Formula	Space group	Case	Method	Result	experiment
L12 Ni₃Fe	Pm3̄m	7.5 GPa	EAM (force field)	lowest optical phonon at the zone centre (negative if imaginary) 310.3 cm⁻¹	-
ScGaAl₂N₄	Pm	-	PET-MAD-S 1.6 (machine-learned potential)	lowest optical phonon at the zone centre (negative if imaginary) 156.4 cm⁻¹	-
In₃GaAsSb₃	Cm	-	PET-OMat-S (machine-learned potential)	lowest optical phonon at the zone centre (negative if imaginary) 32.48 cm⁻¹	-
ordered AlP₀.₅As₀.₅	R3m	+1.5% [112̄0] uniaxial strain	GGA-PBE	lowest optical phonon at the zone centre (negative if imaginary) 89.58 cm⁻¹	-
CdIn₂S₄	Fd3̄m	-	GGA-PBEsol	lowest optical phonon at the zone centre (negative if imaginary) 46.40 cm⁻¹; birefringence (extraordinary less ordinary index) 0.000	-
Ga₂B₂N₃P	Cm	-	PET-MAD-S 1.6 (machine-learned potential)	lowest optical phonon at the zone centre (negative if imaginary) -81.44 cm⁻¹	-
ordered W₀.₅Mo₀.₅	Cmmm	+1% (010) biaxial strain	GGA-PBE	lowest optical phonon at the zone centre (negative if imaginary) 129.4 cm⁻¹	-
TiTa₂NbC₄	P2/m	-	PET-MAD-S 1.6 (machine-learned potential)	lowest optical phonon at the zone centre (negative if imaginary) 98.29 cm⁻¹	-
Sn₂Ge₅Si₅	P3m1	-	PET-OMat-S (machine-learned potential)	lowest optical phonon at the zone centre (negative if imaginary) 38.91 cm⁻¹	-
ZrSnSe₄	P4̄m2	-	GGA-PBE	lowest optical phonon at the zone centre (negative if imaginary) 44.85 cm⁻¹	-
delafossite CuRhO₂	R3̄m	+3.6% (0001) biaxial strain, out-of-plane dimension fixed	GGA-PBE	lowest optical phonon at the zone centre (negative if imaginary) 134.1 cm⁻¹	-
Pd2Si	Fm-3m	+1% biaxial strain in the (001) plane	GGA-PBE	lowest optical phonon at the zone centre (negative if imaginary) 172.9 cm⁻¹	-
AlB₃As₄	P4̄3m	-	GFN1-xTB (tight binding)	lowest optical phonon at the zone centre (negative if imaginary) 98.88 cm⁻¹	-
tetragonal perovskite BaTiO₃	-	-2.4% [110] uniaxial strain	GGA-PBEsol	lowest optical phonon at the zone centre (negative if imaginary) 85.62 cm⁻¹; mean electronic relative permittivity 6.062; long-wavelength refractive index (mean over directions) 2.462	unstrained BaTiO3 (P4mm): electronic permittivity 5.4, refractive index 2.365 (at 546 nm)
Mg₄SnN₄	P4̄3m	-	PET-OMAD-S (machine-learned potential)	lowest optical phonon at the zone centre (negative if imaginary) 188.4 cm⁻¹	-
Na₂Co₃P₂Cl₂	C2/c	-	PET-OMat-S (machine-learned potential)	lowest optical phonon at the zone centre (negative if imaginary) 23.85 cm⁻¹	-
LaYTi₂O₆	P4/mmm	-	MACE-MPA-0 (machine-learned potential)	lowest optical phonon at the zone centre (negative if imaginary) -125.9 cm⁻¹	-
WZ InP	-	-	PET-OMat-S (machine-learned potential)	lowest optical phonon at the zone centre (negative if imaginary) 52.97 cm⁻¹	-
GePb₆C	Pm	-	LDA	lowest optical phonon at the zone centre (negative if imaginary) 18.03 cm⁻¹	-
InAlAsP	R3m	-	LDA	lowest optical phonon at the zone centre (negative if imaginary) 68.01 cm⁻¹	-
HfZrVO6	P3m1	-	SevenNet-0 (machine-learned potential)	lowest optical phonon at the zone centre (negative if imaginary) 95.24 cm⁻¹	-
Sm-type Li	-	+2% [0001] uniaxial strain	PET-MAD-S 1.6 (machine-learned potential)	lowest optical phonon at the zone centre (negative if imaginary) 102.2 cm⁻¹	-
ordered In₀.₅Sc₀.₅N	P3m1	-	MACE-MPA-0 (machine-learned potential)	lowest optical phonon at the zone centre (negative if imaginary) 45.47 cm⁻¹	-
MgZnO2	P3m1	-	PET-OMat-S (machine-learned potential)	lowest optical phonon at the zone centre (negative if imaginary) 131.6 cm⁻¹	-